Calculated properties

## Ti2AlC in P63/mmc, MAX-phase structure, in tension along [0001], other stresses relaxed
DFT (r2SCAN) results
remark: this method missed its lab check
ideal tensile strength σ_ideal at the first Cauchy stress maximum: 27.6 GPa
ideal strength normalized by Young's modulus: 0.101

## ZrN in #225, in tension along [210], other stresses relaxed
DFT (PBEsol) results
remark: the same calculation in r2SCAN missed its lab check
ideal tensile strength σ_ideal at the first Cauchy stress maximum: 33.9 GPa